Calculated properties

| Crystal | Symmetry | System | Theory | Remark | Result |
|---|---|---|---|---|---|
| Br6 Cs2 K1 V1 | Fm-3m, cubic | in the ferromagnetic phase | mTASK | doubtful: the average over energy may be far from the value at the Fermi level itself, and can even change the other way | density of states within about 0.4 eV of the Fermi level 0.418 states/eV per atom |
| Al1 As1 Co2 Ta2 | Fdd2, orthorhombic | - | r2SCAN | - | volume 15 Å³ per atom |
| Hf2 Nb1 S1 Se2 Te3 | Cm, monoclinic | - | r²SCAN+D3(BJ) | - | density of states within about 0.2 eV of the Fermi level 0.417 states/eV per atom; shear modulus (Hill average) 21.00 GPa; Young's modulus (Hill average) 51.36 GPa; Poisson's ratio (Hill average) 0.223 |
| C10H4Sb2S2 | P21/c, monoclinic | - | rVV10 | - | calculated band gap 0.0 eV |
| Ge1 Si1 Y1 | P-6m2, hexagonal | ordered P-6m2 structure with 100% unlike-atom pairs | PET-OMat-S (machine-learned potential) | - | volume 21 Å³ per atom |
| Al5 Cu3 Ni1 Rh1 | P4mm, tetragonal | (100)-plane biaxial strain: +2%, cell clamped out of plane | HSEsol | - | calculated band gap 0.0 eV |
| Al6 Ni1 Pt1 Ti4 | Imm2, orthorhombic | - | MACE-MPA-0 (machine-learned potential) | - | volume 15 Å³ per atom |
| O8 Sr3 V2 | C2/m, monoclinic | - | PBEsol | doubtful: it relaxed to a cell whose proportions differ from the given one's by over 8% | hole mass (harmonic mean over directions) 2.016 m_e |
| CsK2AsO4 | I-42m | - | HSE06 | - | lattice constant a 6.407 Å; lattice constant c 8.038 Å; density 3.523 g/cm³; mean distance to the nearest neighbour 2.134 Å |
| P1 Rh1 Zr1 | Pnma, orthorhombic | - | HSE06 | - | volume 15 Å³ per atom |
| Pt2CuAl | P2/m | - | LDA | - | density of states within about 0.2 eV of the Fermi level 0.469 states/eV per atom; mean Fermi velocity 4.892 10⁵ m/s |
| ordered Cs1.5Rb0.5KBi | P3m1, trigonal | - | HSE06 | - | calculated band gap 0.4 eV |
| Ta8Nb3 | C2/m | - | vdW-DF-cx | - | density of states within about 0.4 eV of the Fermi level 1.360 states/eV per atom |
| Co1 Fe3 Ni6 Pd2 | P4mm, tetragonal | (110)-plane biaxial strain: +0.5% | PBEsol | - | net moment 1.2 μB per atom |
| Cr3 Zn1 | Cmmm, orthorhombic | - | PBEsol | - | bulk modulus 222 GPa |
| SrGe2Te3 | P-3m1 | - | PBEsol | without LO-TO splitting | top optical phonon 164 cm⁻¹ |